First-principles data

## hexagonal PdPt2 [#194], at the lattice parameters of PdNi2
DFT (PBEsol) results
mean distance to the nearest neighbour: 2.412 Å
mean distance from the Pt site to its first shell of neighbours: 2.614 Å

## monoclinic LuScSi2O7 [#5], +1.6% equibiaxial strain in (010), other strain components zero
DFT (PBEsol) results
mean distance to the nearest neighbour: 1.738 Å
shortest distance from Si to its first shell of neighbours: 1.642 Å
longest distance from Si to its first shell of neighbours: 1.652 Å

## Li4Mg2SiSn [Cmm2], +2% uniaxial strain along [001], other dimensions held
DFT (PBEsol) results
mean distance to the nearest neighbour: 2.727 Å
shortest distance from Si to its first shell of neighbours: 2.787 Å
longest distance from Si to its first shell of neighbours: 3.491 Å

## hexagonal Mg2CeCu9 [#194], -3% equibiaxial strain in (11-20), other strain components zero
DFT-LDA results
mean distance to the nearest neighbour: 2.437 Å
shortest distance from Ce to its first shell of neighbours: 2.753 Å
longest distance from Ce to its first shell of neighbours: 3.330 Å

## monoclinic GeCSi6 [#6], -4.5% equibiaxial strain in (001), other strain components zero
DFT (PBE) results
mean distance to the nearest neighbour: 2.105 Å
shortest distance from Ge to its first shell of neighbours: 2.039 Å
longest distance from Ge to its first shell of neighbours: 2.039 Å

## delta-niobium(III) nitride
DFT (PBEsol) results
remark: doubtful
mean distance to the nearest neighbour: 2.186 Å

## monoclinic hafnium(IV) silicate [#15], at the lattice parameters of GeSiO4
DFT (PBEsol) results
mean distance to the nearest neighbour: 1.674 Å
mean distance from the Hf site to its 4 nearest neighbours: 1.867 Å

## monoclinic InTl2GaSe4 [#10], +1.5% equibiaxial strain in (001), other strain components zero
DFT (PBEsol) results
mean distance to the nearest neighbour: 2.818 Å
shortest distance from In to its first shell of neighbours: 2.768 Å
longest distance from In to its first shell of neighbours: 2.780 Å

## TiMoSSe3 [P3m1], -3% biaxial strain in the (0001) plane, other dimensions held
PBE+D3(BJ) results
mean distance to the nearest neighbour: 2.473 Å
shortest distance from Se to its first shell of neighbours: 2.508 Å
longest distance from Se to its first shell of neighbours: 2.533 Å

## cubic MnPtNi6 [#225], under uniaxial strain of +2.25% in the [001] direction, other dimensions fixed
DFT (PBEsol) results
mean distance to the nearest neighbour: 2.519 Å
shortest distance from Ni to its first shell of neighbours: 2.519 Å
longest distance from Ni to its first shell of neighbours: 2.548 Å

## Mg2Cd3Zn3O8 [P3m1], +2.4% uniaxial strain along [0001], other dimensions held
DFT (PBEsol) results
mean distance to the nearest neighbour: 2.022 Å
shortest distance from Zn to its first shell of neighbours: 1.964 Å
longest distance from Zn to its first shell of neighbours: 2.035 Å

## monoclinic HfSnSi2O8 [#6], +3% equibiaxial strain in (001), other strain components zero
DFT (PBEsol) results
mean distance to the nearest neighbour: 1.887 Å
shortest distance from Si to its first shell of neighbours: 1.776 Å
longest distance from Si to its first shell of neighbours: 1.965 Å

## monoclinic ScInSi2O7 [#5], sheared by +4.5% between the [010] and [001] axes
DFT (PBE) results
mean distance to the nearest neighbour: 1.725 Å
shortest distance from Sc to its first shell of neighbours: 2.079 Å
longest distance from Sc to its first shell of neighbours: 2.203 Å

## monoclinic Mg3Zn5SSe7 [#6], +3% equibiaxial strain in (010), other strain components zero
DFT (PBE) results
mean distance to the nearest neighbour: 2.521 Å
shortest distance from Se to its first shell of neighbours: 2.524 Å
longest distance from Se to its first shell of neighbours: 2.685 Å

## rhombohedral NaSbSe2 [#166], at the lattice parameters of NaAsSe2
DFT (PBEsol) results
mean distance to the nearest neighbour: 2.821 Å
mean distance from the Sb site to its 6 nearest neighbours: 2.806 Å

## La-123 (LaBCO), +3% equibiaxial strain in (001), other strain components zero
DFT (PBEsol) results
mean distance to the nearest neighbour: 2.148 Å
shortest distance from Cu to its first shell of neighbours: 1.856 Å
longest distance from Cu to its first shell of neighbours: 2.145 Å

## B-ditantalum pentoxide, sheared by +6.75% between the [001] and [010] axes
DFT (r2SCAN) results
mean distance to the nearest neighbour: 1.886 Å
shortest distance from Ta to its first shell of neighbours: 1.826 Å
longest distance from Ta to its first shell of neighbours: 2.301 Å

## FeCo3PdNi3 [P-4m2], +2.4% uniaxial strain along [001], other dimensions held
DFT (PBEsol) results
mean distance to the nearest neighbour: 2.485 Å
shortest distance from Co to its first shell of neighbours: 2.475 Å
longest distance from Co to its first shell of neighbours: 2.581 Å

## trigonal CaTiO2Te [#156], sheared by +4.5% between the [0001] and [1-100] axes
DFT (PBE) results
mean distance to the nearest neighbour: 2.214 Å
shortest distance from O to its first shell of neighbours: 1.906 Å
longest distance from O to its first shell of neighbours: 2.689 Å

## orthorhombic lead metatantalate [#62], under uniaxial strain of +1.6% in the [001] direction, other dimensions fixed
DFT (PBEsol) results
mean distance to the nearest neighbour: 2.017 Å
shortest distance from Pb to its first shell of neighbours: 2.570 Å
longest distance from Pb to its first shell of neighbours: 2.761 Å

## 2H-WSSe, sheared by +4.5% between the [1-100] and [11-20] axes
PBE+D3(BJ) results
mean distance to the nearest neighbour: 2.436 Å
shortest distance from S to its first shell of neighbours: 2.396 Å
longest distance from S to its first shell of neighbours: 2.428 Å

## monoclinic HfZr3Si4 [#6], at the lattice parameters of HfTi3Si4
DFT (PBEsol) results
mean distance to the nearest neighbour: 2.484 Å
mean distance from the Zr site to its 7 nearest neighbours: 2.646 Å

## iridium(IV) oxide, 2D slab
DFT (PBEsol) results
mean distance to the nearest neighbour: 2.006 Å
height between the outermost atoms: 1.787 Å
lattice constant a: 3.112 Å
mean distance from the Ir site to its 6 nearest neighbours: 2.006 Å

## SnZnSSe, 2D slab
DFT (PBEsol) results
mean distance to the nearest neighbour: 2.400 Å
height between the outermost atoms: 2.614 Å
lattice constant a: 3.923 Å
lattice constant b: 4.579 Å
mean distance from the Zn site to its 3 nearest neighbours: 2.318 Å